SiO2-covered Si3N4, added B atom (bonded to 3 N at 1.46 to 1.50 Å; 6.6 Å into the amorphous Si3N4 from the interface) at a Si dangling bond (backed by three N) with B in place of the Si (charge 0; 6.6 Å into the amorphous Si3N4 from the interface) in a stack; HSE06 (remark: one small model of the interface); B IAO charge (ground state): 0.42 e